Simulation summary

Q: What does transition-state theory on r2SCAN+rVV10 give for the reaction O-H* + AlMe2(OiPr) → O-AlMe(OiPr)* + CH4 (first ligand exchange) on hydroxylated monoclinic ZrO2(001), with 7.5 bridging OH per nm² (1.07 nm² cell) (remark: this method missed its lab check on barriers)?
A: The log10 k_ads→TS (k in s⁻¹) at 100 °C is 4.1, the log10 k_ads→TS (k in s⁻¹) at 200 °C is 5.9, the log10 k_ads→TS (k in s⁻¹) at 300 °C is 7.1 and the log10 k_ads→TS (k in s⁻¹) at 400 °C is 7.9.

Q: What does a mean-field microkinetic model on r2SCAN+rVV10//rev-vdW-DF2 (worse than guessing on published processes) give for the Ir(MeCp)(cod)/purge/O3/purge thermal ALD cycle for Ir growth on Ir(111) (doses: 10 Pa for 2 s then 100 Pa for 10 s, with 5 s purges, cod: 1,5-cyclooctadiene) (remark: this model missed its lab check; the model has no sink for the precursor's carbon, so any that stays limits growth; saturation is unsure, as dense layers rebuild the surface; no growth of Ir, with solid IrO2 favoured; that may be false, as this functional puts deposition too far uphill)?
A: The net areal density of Ir atoms added per cycle at 100 °C is 0.00 atoms/nm², the net areal density of Ir atoms added per cycle at 200 °C is 0.00 atoms/nm² and the net areal density of Ir atoms added per cycle at 300 °C is 0.00 atoms/nm².

Task: estimate the HSE06 on r2SCAN+rVV10 geometries result for polar orthorhombic (Pca21) HfO2 with Al on 3.12% of the cation sites, Gd on 3.12% of the cation sites and compensating vacancies on 1.56% of the O sites (stress-free, one quasi-random Hf30AlGdO63 cell, uniform polarization reversal through the tetragonal structure) (remark: the tetragonal structure is distorted; 4f levels left out).
Answer: calculated band-gap energy (at the transition state) 5.91 eV

Task: estimate the r2SCAN ΔSCF on r2SCAN+rVV10 geometries result for an O atom (in O3; bonded to O, and to Si of the surface) of reacted O3 (turned into CH3O3 (with CH3 from the slab, on Si)) on CH3-terminated α-cristobalite SiO2(101) (4.9 Si-CH3/nm²) (coverage 0.61 × 10¹⁴ cm⁻²) (remark: its lab check passed, but had no case like this; other products may be lower; less sure, as electrons probably drifted into a level that the hole pulls down).
Answer: O 1s core ionization energy (relative to the vacuum level of the surface with no adsorbate, calibrated using one experimental peak) 537.88 eV, EB(O 1s) − EB(substrate O 1s) 1.06 eV and relaxation contribution to the O 1s chemical shift with respect to the substrate peak -0.56 eV

Q: What does PBEsol on r2SCAN geometries give for the inversion domain boundary of the type IDB* on (10-10) in ZnO [P63mc] (with 2×10²⁰ free electrons per cm³) (remark: not checked against measurements)?
A: The fault energy per unit area is 164 mJ/m².

Task: estimate the RPBE result for C [Fd-3m] (in shear on (110) along [1-10], other stresses relaxed) (remark: not checked against measurements; another distortion may set in much earlier).
Answer: shear strain (engineering) at peak stress 42 %

Task: estimate the PBE0-D3(BJ)//ωB97X-D3(BJ) result for the gas-phase dissociative electron attachment e⁻ + Ru(dmpd) → Ru⁻ + dmpd (dmpd: 2,4-dimethylpentadienyl) (remark: not checked against measurements; an atom's spin-orbit lowering may be too small).
Answer: Eth (thermochemical, 0 K) 2.11 eV

Q: What does ωB97M-V//r2SCAN+rVV10 give for Cr(CO)6 adsorbate on a clean TiO2(101) substrate (anatase phase) (adsorbed without dissociation, 0.86/nm²) (remark: not checked against measurements)?
A: The adsorption energy (negative if bound) is -0.90 eV.